lone molybdenum atom on a free-standing one-layer 1T-SnS2 membrane with two S vacancies, one in each face and as near each other as possible (at the transition state for passing through) was studied in r2SCAN+rVV10, where its atom-to-midplane distance of the sheet equals 1.03 Å, its electrons lost by Mo according to Bader charge analysis equals 0.87 e, its μ_Mo (Hirshfeld) equals 1.15 μ_B, its total magnetisation equals 2 μ_B, its shortest Mo–S distance d_min equals 2.20 Å and its shortest Mo–Sn distance d_min equals 2.83 Å.
the reaction TaCp(NH)(CO)2* → TaCp(NH)(CO)* + CO* on N-terminated ε-TaN(10-11) was studied in r2SCAN+rVV10//rev-vdW-DF2 (remark: the same calculation in rev-vdW-DF2 missed its lab check), where its intrinsic activation energy of the surface step, from the adsorbed reactant equals 0.37 eV.
The vacancy-In pair (VN–InGa) in α-gallium nitride (net spin 0 μB at charge +3 and 1 μB at charge +2) was studied in hybrid DFT (HSE06) (remark: such values missed their lab check), where its 0 K emission peak width (FWHM) for capture of a CBM electron by the +3 charge state equals 0.39 eV.
Within scalar-relativistic r2SCAN, a free pair of neutral sodium and zinc atoms (lowest electronic state found) is found to have a HOMO energy at 1.6 Å of -2.87 eV, a HOMO energy at 1.8 Å of -2.85 eV, a HOMO energy at 2 Å of -2.86 eV, a HOMO energy at 2.2 Å of -2.88 eV, a HOMO energy at 2.4 Å of -2.92 eV and a HOMO energy at 2.6 Å of -2.97 eV.
Within PBE0-D3(BJ)//ωB97X-D3(BJ), the gas-phase dissociative electron attachment e⁻ + Se(SiMe3) → Se⁻ + SiMe3 (remark: not checked against measurements) is found to have a thermochemical threshold at 0 K of 1.45 eV.
Within r2SCAN+rVV10//rev-vdW-DF2, the (110) facet of RhAl, Al/Rh-terminated, with adsorbed NH2 (1.01 nm² cell) (remark: not checked against measurements) is found to have a ΔEf per adsorbate at 1.0 nm^-2 vs. NH3(g) and H2(g), mean of -0.58 eV, a ΔEf per adsorbate at 4.0 nm^-2 vs. NH3(g) and H2(g), mean of -0.57 eV, a ΔEf per adsorbate at 5.9 nm^-2 vs. NH3(g) and H2(g), mean of -0.54 eV, a ΔEf per adsorbate at 7.9 nm^-2 vs. NH3(g) and H2(g), mean of -0.51 eV, a ΔEf per adsorbate at 8.9 nm^-2 vs. NH3(g) and H2(g), mean of -0.37 eV and a ΔEf per adsorbate at 9.9 nm^-2 vs. NH3(g) and H2(g), mean of -0.25 eV.
Within ωB97M-V/C-PCM//B3LYP-D4, the aqueous cleavage of the Si-O bond of Si(OH)3-OGe(OH)3 (a cluster model of SiGe's oxide) by water (3 further explicit waters, in pure water, an alternative to the lowest path found, associative path) (remark: this method missed its lab check) is found to have a ΔG‡ at 25 °C (maximum rise in G from the reactants or any prior minimum) of 89.4 kJ mol⁻¹.
Within ωB97M-V/C-PCM//B3LYP-D4, the HF-assisted hydrolysis of the Si–F bond in SiH3-F in aqueous solution (3 further explicit waters, etchant at 1 mol/L, associative path) (remark: this method missed its lab check; no saddle was found, so a constrained structure stands in for it) is found to have a free energy of the Si–O bond-forming transition state TS1 relative to the isolated reactants at 25 °C of 29.9 kJ mol⁻¹.
Within optB88-vdW//r2SCAN+rVV10, the reaction O-H* + Ru(EtCp)(NC4H4) → O-Ru(EtCp)* + pyrrole (Ru(EtCp)(NC4H4) = (ethylcyclopentadienyl)(pyrrolyl)ruthenium) on amorphous TiO2 with 4.1 OH per nm² (1.46 nm² cell) (remark: not checked against measurements; one patch of a glass that a learned potential made) is found to have an energy change of reaction from isolated reactants to adsorbed products of -1.59 eV, a ΔE, separated reactants → separated products of -0.55 eV, a ΔE, separated reactants → separated products, annealed surface of -0.76 eV and a by-product desorption energy of 1.05 eV.
Within DFT (r2SCAN), copper impurity diffusion along the Σ7 [-111](321) STGB of FCC gold (remark: this method missed its lab check) is found to have a substitutional Cu energy relative to the most stable Cu site there of 0.00 eV, an energy of the Cu_Au–V_Au pair relative to the most stable Cu state there of 0.33 eV and a ΔE of the Cu interstitial or interstitialcy vs. the most stable Cu configuration there of 0.10 eV.
Within DFT (r2SCAN), a Ga atom (bonded to 4 O at 1.80 to 1.89 Å) in amorphous In-Ga-Zn oxide (In:Ga:Zn = 4:1:1) (defect-free, quenched sample 1) (remark: such values missed their lab check; a learned potential made the glass) is found to have a C_Q (e²qQ/h) of ⁷¹Ga of 20.1 MHz and an asymmetry parameter η of the electric field gradient tensor of 0.68.
Within LDA on r2SCAN+rVV10 geometries, a free-standing (110) film of 4 cation layers cut from rutile (P42/mnm) SnO2 (2×1 cell, with 1 NH3 taken up on each face per 43 Å² cell) (remark: not checked against measurements; sensitive to the arrangement of H) is found to have a vacuum-level difference ΔE_vac between the two sides (absolute value) of 0.00 eV.
The reaction 1/2 Cl2(g) → Cl(surface) on Cl/Cu(110) with 1.4 Cl atoms nm⁻² adsorbed on the originally clean surface (0.72 nm² cell) was studied in rev-vdW-DF2//r2SCAN+rVV10 (remark: r2SCAN+rVV10 missed its lab check), where its mean ΔE_rxn from zero up to this coverage equals -2.18 eV.
The band of the antisymmetric stretch of H bonded to Ge and Si (one mode per cell) at the reacting site after the step Ge2H6(g) → Ge2H5* + H* (at neighbouring atoms of two dimers in one row (bare Si and bare Si)) on bare Si(001)-2×1 (2.4 nm² cell) was studied in DFT-PBEsol (remark: not checked against measurements; the product may have lower forms; rough, from few k-points), where its in-plane IR intensity per cell (x + y) equals 4.9 km/mol.
Within DFT-PBEsol, polar o-HfO2 co-doped on the cation sublattice with Ga (12.5%) and Ta (12.5%) (stress-free, one quasi-random Hf24Ga4Ta4O64 cell, lowest unconstrained path found for polarization reversal in 32 formula units) (remark: not checked against measurements; the saddle is unconfirmed) is found to have a ferroelectric switching energy barrier of 13.4 meV per formula unit.
A surface O atom (bonded to H and Al, and to Si of the adsorbate; 0.5 Å below the adsorbate-free surface's top heavy atom) beside intact adsorbed SiI4 on OH-terminated amorphous Al2O3 (7.2 OH nm⁻²) (coverage 0.90 per nm²) was studied in HSE06 ΔSCF on r2SCAN+rVV10 geometries (remark: its lab check passed, but had no case like this; one small patch, and a learned potential made the glass; the surface is metastable, as it has a lower form; at best metastable, as a reacted form is lower), where its oxygen 1s ionisation energy referred to the adsorbate-free surface's vacuum level after calibration against a single measured line equals 537.21 eV and its O 1s relative binding energy (substrate line set to zero) equals 1.22 eV.
Ti on Hf's site in HfZrO4 in Pc (polar orthorhombic phase, Hf and Zr in alternate (001) planes, charge +1, spin 1/2, about C1 symmetry, nucleus: Ti with 7 O at 1.89 to 2.30 Å, part of the defect, 2.14 Å from the atom with the most spin) was studied in r2SCAN on HSE06 geometries (remark: a lower, rearranged state exists), where its Voronoi atomic spin population ρ equals -0.033 electrons.
Within ωB97M-V/SMD//B3LYP-D4 with no outer waters, [Sn(SO4)(OH)2(H2O)3] in aqueous solution (octahedral, singlet, ligand bound by 1 sulfuryl O; ligand, in any protonation state: sulfate) is found to have a highest occupied orbital eigenvalue εH of -10.422 eV, an E_LUMO (possibly a diffuse state) of 0.028 eV, a continuum solvation energy of -260.4 kJ mol⁻¹ and a molecular dipole moment of 19.34 D.
Within ωB97M-V//ωB97X-D3(BJ), gaseous GaH2(OMe) (name: dihydrido(methoxo)gallium) is found to have a Ga 4p AO contribution to the excess-electron MO (optimized anion) of 64 %, a Ga 4s AO contribution to the excess-electron MO (optimized anion) of 15 %, a H 1s AO contribution to the excess-electron MO (optimized anion) of 10 %, an O 2p AO contribution to the excess-electron MO (optimized anion) of 7 %, a portion of the geometry-optimised anion's extra-electron orbital falling outside the shells occupied in the free atoms of 5 % and a r_rms (added-electron orbital, anion at its optimized geometry) of 2.1 Å.
the gas-phase reaction Co(acac)3 + H2O → Co(OH)(acac)2 + Hacac (acac: acetylacetonato) was studied in ωB97M(2)//PBE0-D3(BJ) (remark: not checked against measurements; a ground state's spin is unsure), where its reaction enthalpy at 298 K equals 162.0 kJ mol⁻¹.
A vacancy of C next to interstitial H in 3C-SiC in F-43m (3C polytype, charge 0, spin 1/2, about C2v symmetry, nucleus: C with 4 Si at 1.87 to 1.89 Å, 1.87 Å from the atom with the most spin, mean of 4 alike) was studied in DD-PBE0 on HSE06 geometries, where its A_iso(¹³C) equals 7.45 MHz, its axial component b of the carbon-13 hyperfine tensor (A∥ = a + 2b) equals 2.09 MHz and its Voronoi atomic spin population ρ equals 0.018 electrons.
LaRu2As2 in I4/mmm (r2SCAN structure) was studied in HSE06 + Boltzmann transport with a constant relaxation time (remark: the same calculation in r2SCAN missed its lab check on Hall coefficients for a constant mean free path; so anisotropic that a polycrystal's value can lie far from the mean), where its ordinary RH (B ∥ a, B → 0, 295 K) equals 2.92 ×10⁻¹⁰ m³/C, its ordinary weak-field Hall coefficient at 295 K with the field along the c axis (negative for electron-like carriers) equals -3.92 ×10⁻¹⁰ m³/C and its direction-averaged ordinary low-field Hall coefficient RH at 295 K (negative for electrons) equals 0.638 ×10⁻¹⁰ m³/C.
Within DFT (r2SCAN), SnO2 (tetragonal, P42/mnm) with 6.25% W occupancy of the Sn site (1.7×10²¹ cm⁻³) (periodic array of neutral dopants, at the undoped r2SCAN lattice, no spin-orbit coupling) (remark: not checked against measurements; dopant states pin the Fermi level, so the carrier count is an estimate) is found to have a ΔEV on doping (host-core aligned) of -0.049 eV, a Bloch spectral weight of the VB edge of 99 %, a W-projected weight of the valence-band edge of 0.0 %, a valence-band-edge spin splitting ΔEv (minority − majority) of 0.003 eV, a doping-induced conduction band edge shift (aligned at the host cores) of 0.158 eV and a spectral weight PKm(k) of the conduction band edge state of 81 %.
Randomly distributed Ru_Al substitutional defects in Al3Ru2 in No. 139 (6.0 per 100 lattice sites, or 10% of the Al sites) was studied in DFT-PBEsol, where its density equals 7.50 g/cm^3 and its volume dilatation referred to a perfect lattice of as many sites (uncertain by no less than 0.5 percentage points) equals 0.3 %.
A Cl atom (bonded to Al, and to Zn of the surface) of intact adsorbed AlMe2Cl on bare non-crystalline InGaZnO4 (coverage 0.86 per nm²) was studied in r2SCAN+rVV10 (remark: one small patch, and a learned potential made the glass; at best metastable, as a reacted form is lower), where its d(Cl–Al) equals 2.39 Å, its r(Cl_ads–Zn_surf) equals 2.30 Å and its height relative to the topmost heavy atom of the surface before adsorption equals 0.5 Å.
Within harmonic transition-state theory on RPBE//rev-vdW-DF2, the reaction CHC* → CH* + C* on Ru(0001) precovered with 3.9 O per nm² (1.02 nm² cell) is found to have a log10 of the rate constant of the forward reaction in s⁻¹ at 200 °C of 0.0, a log10 of the rate constant of the forward reaction in s⁻¹ at 300 °C of 2.3, a log10 of the rate constant of the forward reaction in s⁻¹ at 400 °C of 3.8 and a common logarithm of the rate constant of the back reaction in s⁻¹ per site, at 300 °C and unit coverages of 5.0.
Within PW6B95-D3(BJ)//ωB97X-D3(BJ), the gas-phase reaction Si(CH3)3(OCH3) + Si(OH)3(Si(OH)3) → Si(CH3)3(Si(OH)3) + Si(OH)3(OCH3) (second reactant: a molecular model of an oxygen vacancy, which is an Si-Si bond; surface modeled: silica) (remark: not checked against measurements) is found to have an enthalpy of reaction at 298 K of -15.1 kJ mol⁻¹.
Within harmonic transition-state theory on optB88-vdW//rev-vdW-DF2, TaCl5* + SiH3* → TaCl4* + SiH3Cl* on TaSi2(10-12) (Si termination) (remark: the same calculation in rev-vdW-DF2 missed its lab check on barriers; the barrier may be far too high, as the path may not begin at the reactant's lowest pose; further bonds break past the saddle) is found to have a log10 of the forward rate coefficient in s⁻¹ per surface site at 200 °C, for unit coverages of the reactants of 3.0, a log10 of the forward rate coefficient in s⁻¹ per surface site at 300 °C, for unit coverages of the reactants of 4.8, a log10 of the forward rate coefficient in s⁻¹ per surface site at 400 °C, for unit coverages of the reactants of 6.0 and a common logarithm of the rate constant of the back reaction in s⁻¹ per site, at 300 °C and unit coverages of 5.9.
An ordered alloy with C on 1 of 8 N sites in AlN in P63mc (wurtzite structure, neutral Al8N7C cell of symmetry Cm) was studied in DFT (r2SCAN), where its volume change per C atom relative to the pure host equals 3.8 Å^3.
vacancy-compensated antipolar Pbca-ZrO2 (3.12 cation% Y, 3.12 cation% Sc, 1.56% of O sites vacant) (stress-free, one quasi-random Zr30YScO63 cell) was studied in r2SCAN+rVV10, where its effective coordination number of O equals 3.4 and its d_mean(O), bond length equals 2.147 Å.
Within DFT (r2SCAN), the H-Li pair (H_i–Li_Zn) in zincite (zinc oxide) (charge 0, C3v symmetry, local vibrational mode: the highest of 5, mainly a stretch of O-H) is found to have a harmonic wavenumber ν̃ of 3738 cm-1, a harmonic vibrational frequency of the deuterated defect (H → D) of 2717 cm-1 and a harmonic LVM frequency with one ¹⁶O located 0.97 Å from the defect H replaced by ¹⁸O of 3726 cm-1.
Within rev-vdW-DF2, splitting of chemisorbed HBr into bromine and hydrogen adatoms on Mo(110) pre-covered by bromine at 3.6 atoms/nm² (1.12 nm² cell) (remark: this method missed its lab check on clean surfaces' barriers; any barrier to entering the layer is left out; the saddle is mainly another motion than the bond's breaking) is found to have an apparent activation barrier, referenced to the gas-phase reactant of -0.52 eV.